* MnFe3Co2Ni10 in P4mm, middle pair: SevenNet-0 (machine-learned potential) (remark: doubtful: the cells may differ in a second way, such as a distortion that only some of them made, so their differences needn't come from the stated change) binding energy Eb of the defect pair (negative for attraction) -0.199 eV
* GeBiSbTe₄ in No. 160, two-dimensional structure, 2-layer: DFT-PBE (remark: doubtful) ionization energy 4.62 eV
* MgZnTe₂ in No. 115: PET-OMat-S (machine-learned potential) average volume per atom 32.0 Å3/atom
* LaYAl₂O₆ in No. 155: DFT-PBE frequency of the highest optical mode at Γ in the computed cell 728.5 cm⁻¹